W₂MoO₉ (space group #65) was studied in PBE+U (remark: doubtful), where its CBM effective mass equals 0.25 m_0.

YSc₂InN₄ (space group #119) was studied in optB88-vdW, where its CBM effective mass equals 0.32 m_0.

Within mBJ, Sc₂InAlO₆ (space group #146) (remark: doubtful) is found to have a CBM effective mass of 2.95 m_0.

Within PBEsol, HfSiC2 (space group Cm) (+2.25% shear strain between [010] and [100]) (remark: doubtful: the k-points may have missed a band edge, or a crossing of bands) is found to have a CBM effective mass of 0.55 m_0.

AgCuO (space group Cmme) was studied in LDA (remark: doubtful: the gap is so narrow that the bands may be inverted), where its CBM effective mass equals 0.72 m_0.

PbS₂O₅ (space group #14) ((001) plane strained biaxially by +3%, remaining dimensions unchanged) was studied in TPSS (remark: doubtful), where its CBM effective mass equals 1.56 m_0.

Within PBE, BaSnTi₂O₆ (space group #25) (remark: doubtful) is found to have a CBM effective mass of 0.83 m_0.

Within PBEsol, K₂Be₂AsP (space group #187) is found to have a CBM effective mass of 0.42 m_0.

Within AM05, KLaTi2O6 (space group P4/mmm) (-2.4% biaxial strain in the (001) plane, other dimensions held) (remark: doubtful) is found to have a CBM effective mass of 0.57 m_0.

aluminum fluoride (AlF₃) (space group #221) ((001) in-plane biaxial strain of -1%) was studied in r2SCAN, where its CBM effective mass equals 0.57 m_0.

Experimentally, unstrained SiC (zincblende, F-43m) has an electron mass of 0.31 m_e. Within PBE, 3C-silicon carbide ((111) in-plane biaxial strain of -3%) is found to have a CBM effective mass of 0.29 m_0.

Ca₃PCl₃ perovskite was studied in PBEsol, where its CBM effective mass equals 0.42 m_0.

orthorhombic strontium hydride was studied in PBE, where its CBM effective mass equals 0.62 m_0.

Within LDA (VWN), a freestanding sheet of tin diselenide (SnSe₂) is found to have a CBM effective mass of 0.31 m_0.

PZT 50/50 (Pb₂ZrTiO₆) (space group #123) was studied in BLYP (remark: doubtful), where its CBM effective mass equals 0.86 m_0.

Within AM05, wolframite-type magnesium tungstate ((100) in-plane biaxial strain of +1.6%) (remark: doubtful: the differences between the cells may be largely numerical noise or rounding) is found to have a CBM effective mass of 2.28 m_0.

Within PBE, ordered Ga₀.₂Al₀.₈Sb (space group #160) ((0001) in-plane biaxial strain of -0.75%) is found to have a CBM effective mass of 0.06 m_0.

Within PBEsol, BaSrHfTiO₆ (space group #216) is found to have a CBM effective mass of 0.61 m_0.

Pb₅S₂SeTe₂ (space group #160) was studied in rSCAN, where its CBM effective mass equals 0.66 m_0.

AlB₃N₄ (space group #25) (8 GPa) was studied in PBE+D3(BJ), where its CBM effective mass equals 0.58 m_0.

Within LDA, CuMn2BiSe4 (space group Cm) is found to have a CBM effective mass of 0.89 m_0.

Within PW91, sodium bismuth titanate (NaBiTi₂O₆) (space group #99) ((001) in-plane biaxial strain of +1.5%) (remark: doubtful) is found to have a CBM effective mass of 0.86 m_0.

Within r2SCAN, Ba₂SrHf₃O₉ (space group #25) (remark: doubtful) is found to have a CBM effective mass of 0.49 m_0.

Within TPSS, SnTeO₄ (space group #65) is found to have a CBM effective mass of 0.43 m_0.